{"formula": "Fe2Mn", "sg": "P-3m1, trigonal", "xc": "DFT (r2SCAN)", "remark": "doubtful", "volume [Å³/atom]": 13}
{"formula": "PtCu3Al4", "sg": "Im-3m", "xc": "OFR2", "volume [Å³/atom]": 13}
{"formula": "RbCoO2", "sg": "P6_3/mmc, hexagonal", "xc": "DFT (r2SCAN)", "formation energy [eV/atom]": -1.3}
{"formula": "Ca2CdH6", "sg": "I4/mmm, tetragonal", "xc": "WC", "volume [Å³/atom]": 11}